Computed values

## Ba1 Cu2 (space group I4$_1$/amd)
DFT (r2SCAN) results
abs(C$_Q$) for Cu: 28.1 MHz
maximum copper nuclear quadrupole resonance (NQR) frequency: 14.0 MHz

## N4 Nb1 Y2 Zr1 (space group P2/m)
DFT (r2SCAN) results
abs(C$_Q$) for Nb: 13.9 MHz
maximum niobium nuclear quadrupole resonance (NQR) frequency: 2.17 MHz

## CeCo2GeN (space group Cmcm)
DFT (r2SCAN) results
abs(C$_Q$) for Ge: 13.3 MHz
maximum germanium nuclear quadrupole resonance (NQR) frequency: 2.21 MHz
nitrogen electric field gradient (V$_{zz}$): 0.69 ×10²¹ V/m²
EFG asymmetry parameter η at the N site: 0.48
abs(C$_Q$) for N: 0.339 MHz
maximum nitrogen nuclear quadrupole resonance (NQR) frequency: 0.295 MHz

## C$_{14}$H$_{16}$MnN$_2$O$_6$ (space group P2$_1$/c)
r2SCAN+rVV10 results
abs(C$_Q$) for Mn: 16.5 MHz
maximum manganese nuclear quadrupole resonance (NQR) frequency: 4.82 MHz

## Al2 Ba1 Pd1 Pt1 (space group P4/nmm)
DFT (r2SCAN) results
abs(C$_Q$) for Pd: 184 MHz
maximum palladium nuclear quadrupole resonance (NQR) frequency: 55.2 MHz

## Al1 Pd2 Zr3 (space group P4/mmm)
DFT (r2SCAN) results
abs(C$_Q$) for Al: 8.87 MHz
maximum aluminum nuclear quadrupole resonance (NQR) frequency: 2.66 MHz

## Ca2 Ge2 O1 Sc2 (space group I4/mmm)
DFT (r2SCAN) results
abs(C$_Q$) for Sc: 13.9 MHz
maximum scandium nuclear quadrupole resonance (NQR) frequency: 2.91 MHz
germanium electric field gradient (V$_{zz}$): -1.71 ×10²¹ V/m²
EFG asymmetry parameter η at the Ge site: 0.00
abs(C$_Q$) for Ge: 8.08 MHz
maximum germanium nuclear quadrupole resonance (NQR) frequency: 1.35 MHz

## C$_{21}$H$_{14}$BrFO$_2$S (space group P-1)
r2SCAN+rVV10 results
abs(C$_Q$) for Br: 541 MHz
maximum bromine nuclear quadrupole resonance (NQR) frequency: 270 MHz
fluorine electric field gradient (V$_{zz}$): 27.3 ×10²¹ V/m²
EFG asymmetry parameter η at the F site: 0.20

## Ca2MnGaSe5 (space group Cmc21)
DFT (r2SCAN) results
abs(C$_Q$) for Ga: 15.9 MHz
maximum gallium nuclear quadrupole resonance (NQR) frequency: 8.12 MHz

## Cu1 O8 P2 Sb1 (space group P2$_1$/m)
DFT (r2SCAN) results
abs(C$_Q$) for Sb: 64.3 MHz
maximum antimony nuclear quadrupole resonance (NQR) frequency: 19.1 MHz

## Cs1 H2 N1 (space group P1)
DFT (r2SCAN) results
abs(C$_Q$) for N: 3.84 MHz
maximum nitrogen nuclear quadrupole resonance (NQR) frequency: 3.62 MHz

## K5O2I (space group Cmcm)
r2SCAN+rVV10 results
abs(C$_Q$) for I: 31.0 MHz
maximum iodine nuclear quadrupole resonance (NQR) frequency: 9.15 MHz